DFT results

Q: What does r²SCAN give for HfAg$_6$F$_{12}$ (R$\bar{3}$)?
A: The log moment slope with log volume is 0.02 and the hydrostatic bulk modulus is 60.3 GPa.

Q: What does r²SCAN give for NiCoLa$_2$C (P4/mmm)?
A: The formation energy is -0.14 eV/atom.

Task: estimate the r²SCAN result for Pd$_5$V (Cmmm).
Answer: bulk modulus 183 GPa

Q: What does r²SCAN give for Ni$_2$Ta$_3$Zr (Fmm2)?
A: The interband ε2 (3 eV) is 17 and the interband ε2 (5 eV) is 11.

Task: estimate the r²SCAN result for Zr$_4$GaN$_3$ (P6$_3$/mmc).
Answer: electrons per atom (filled shells, N 2p) 4.1 and band centre from the Fermi level (filled shells, N 2p) -5.42 eV

Task: estimate the r²SCAN result for ZnFe$_3$Hf$_2$ (P6$_3$/mmc).
Answer: magnetic moment 0.00 μB/atom

Task: estimate the r2SCAN+rVV10 result for GdKCs$_2$Cl$_6$ (Fm$\bar{3}$m).
Answer: other spins edge below the valence band top 0.00 eV and other spins edge above the conduction band bottom 0.95 eV

Q: What does r²SCAN give for Ga$_3$NiTa$_2$ (P6$_3$/mmc)?
A: The shear modulus is 114 GPa, the Young's modulus is 285 GPa, the Poisson ratio is 0.25, the density is 12.1 g/cm³, the hydrostatic bulk modulus is 191 GPa and the universal anisotropy index is 0.03.

Task: estimate the r²SCAN result for Cr$_4$NbZr (F$\bar{4}$3m).
Answer: volume 14.3 Å³/atom

Task: estimate the r²SCAN result for Ca3Pd4Ga7 (C2/m).
Answer: elastic constant (C44) 38.8 GPa, elastic constant (C55) 26.4 GPa, elastic constant (C66) 29.8 GPa, elastic constant (C15) -5.5 GPa, elastic constant (C25) -4.5 GPa and elastic constant (C35) 4.5 GPa

Q: What does r²SCAN give for RhNi$_2$Hf (P4/mmm)?
A: The states at Fermi level with spin-orbit coupling is 0.56 per eV per atom and the cohesive energy with spin-orbit coupling is 5.71 eV/atom.

Q: What does r²SCAN give for UPd₃K₂S₆ (Fmmm)?
A: The formation energy is -1.13 eV/atom.